## AlB2-type BaGa₂ [P6/mmm, no. 191]
DFT-PBEsol results
V/N: 27.8 Å³ per atom

## TaRh₂ [Cmcm, no. 63], -3.6% (010) biaxial strain
DFT (r2SCAN) results
V/N: 14.5 Å³ per atom

## In₂AlAs₂Sb [I4̄m2, no. 119], under an applied pressure of 4.5 GPa
DFT-PBEsol results
min. optical phonon freq. at Γ (imag. as negative): 29.16 cm^-1
average κL at room temperature: 5.183 W m⁻¹ K⁻¹
κ_lat ⊥ c at room temperature: 6.214 W m⁻¹ K⁻¹
average lattice thermal conductivity of the isotopically pure crystal at room temperature: 5.190 W m⁻¹ K⁻¹

## Y₄ZrTiZn₆ [C2/m, no. 12]
DFT-PBEsol results
remark: without LO-TO splitting
highest-frequency Γ mode without LO–TO splitting: 188 cm^-1

## Sc2Se3 [R-3c]
DFT (r2SCAN) results
V/N: 24.3 Å³ per atom

## InGa2AlO6 [R-3], +1.5% biaxial strain in the (0001) plane, other dimensions held
DFT (r2SCAN) results
strain energy per atom: 8.017 meV/atom
average in-plane stress (tensile positive): 7.902 GPa

## In₂Al₅As₅Sb₂ [R3m, no. 160]
DFT (r2SCAN) results
heat of formation: -0.44 eV atom⁻¹

## NbCoMo₄ [Cmm2, no. 35], under biaxial strain of +2.4% in the (001) plane, other dimensions fixed
DFT-PBEsol results
calculated electronic band gap: 0.00 eV

## ZrMo₂CN₂ [Imm2, no. 44]
r2SCAN+rVV10 results
DOS within ~0.2 eV of EF: 0.393 states/eV per atom

## HgIn₂Se₂Te₂ [C2, no. 5]
DFT (r2SCAN) results
conduction-band effective mass: 0.11 m_0

## PtAu [R-3m], on the lattice of PtPd
DFT-PBEsol results
remark: without LO-TO splitting
highest-frequency Γ mode without LO–TO splitting: 221 cm^-1

## Mg4GeSe5 [I4/m], +1.5% biaxial strain in the (001) plane
TPSS results
strain energy per atom: 3.095 meV/atom
average in-plane stress (tensile positive): 2.035 GPa

## TaMnFeSn [F-43m]
optPBE-vdW results
remark: doubtful: the gap is so narrow that the bands may be inverted
orientationally averaged effective hole mass (harmonic average): 0.396 m_0

## YAu₂Si₂ [I4/mmm, no. 139], in the YCu₂Si₂ lattice
r2SCAN+rVV10 results
DOS within ~0.2 eV of EF: 0.174 states/eV per atom

## AlGa₃Se₄ [C2, no. 5]
DFT (LDA) results
heat of formation: -0.50 eV atom⁻¹

## K₂CrO₂ [P3̄m1, no. 164]
DFT-PBEsol results
heat of formation: -1.00 eV atom⁻¹

## In₃AlPSb₃ [P3m1, no. 156], in the In₃AlPAs₃ lattice
DFT (LDA) results
DOS within ~0.2 eV of EF: 0.123 states/eV per atom

## TaNbCo₃Cu [R3m, no. 160]
hybrid DFT (HSE06) results
remark: without LO-TO splitting
highest-frequency Γ mode without LO–TO splitting: 412 cm^-1

## NbIn₃ [Fmmm, no. 69]
HSE12s results
V/N: 20.6 Å³ per atom

## Sr₃OS₂ [P3̄m1, no. 164]
TM results
calculated smallest direct gap: 2.822 eV

## TaMoSi4C6 [P3m1]
DFT (r2SCAN) results
density ρ: 5.595 g/cc
nearest-neighbor distance averaged over all atoms: 1.921 Å
lattice constant a: 3.131 Å
length of lattice vector c: 16.13 Å
⟨d⟩ from the Ta site to its 4 NNs: 2.066 Å

## LaScAl2 [Fm-3m]
vdW-DF3-opt1 results
DOS within ~0.2 eV of EF: 0.431 states/eV per atom
⟨vF⟩: 4.283 10⁵ m/s

## V₂Fe [Cmcm, no. 63]
DFT-PBEsol results
remark: without LO-TO splitting
highest-frequency Γ mode without LO–TO splitting: 342 cm^-1

## Al3B2As5 [Imm2], on the lattice of Ga3B2As5
hybrid DFT (HSE06) results
calculated smallest direct gap: 1.477 eV

## Bi₃AsO₄F₄ [P1, no. 1]
HSE06+D3(BJ) results
heat of formation: -1.70 eV atom⁻¹

## LiGeP [R3m]
DFT (r2SCAN) results
lattice constant a: 3.579 Å
length of lattice vector c: 15.33 Å
density ρ: 3.238 g/cc
nearest-neighbor distance averaged over all atoms: 2.501 Å
mean interatomic distance between phosphorus and its 6 nearest neighbouring atoms: 2.555 Å

## RbLiSnCl₆ [P312, no. 149], -1.6% (0001) biaxial strain
hybrid DFT (HSE06) results
lattice constant a: 6.482 Å
length of lattice vector c: 7.469 Å
density ρ: 2.590 g/cc
nearest-neighbor distance averaged over all atoms: 2.554 Å
shortest Sn–neighbor distance in the first coordination shell: 2.444 Å
longest Sn bond length in the first coordination shell: 2.444 Å

## ZnVGe [P4/nmm, no. 129]
DFT (r2SCAN) results
heat of formation: -0.17 eV atom⁻¹

## Ca₂FeO₃ [Immm, no. 71]
r2SCAN-L results
calculated electronic band gap: 0.00 eV

## Ti₂NbIn [P4/mmm, no. 123]
DFT-PBEsol results
phonon contribution to the basal-plane electrical resistivity at room temperature: 28.25 uOhm cm
phonon-limited electrical resistivity ρc at room temperature: 70.74 uOhm cm
e-ph coupling constant: 0.612
electron mean free path λ (300 K): 3.022 nm

## Ti₃VGa₂N₂ [P3m1, no. 156]
rev-vdW-DF2 results
DOS within ~0.2 eV of EF: 0.513 states/eV per atom

## Mo₅W₃ [P4/mmm, no. 123], in the Ta₅W₃ lattice
DFT-PBEsol results
phonon contribution to the basal-plane electrical resistivity at room temperature: 7.874 uOhm cm
phonon-limited electrical resistivity ρc at room temperature: 8.877 uOhm cm
e-ph coupling constant: 0.387
electron mean free path λ (300 K): 11.41 nm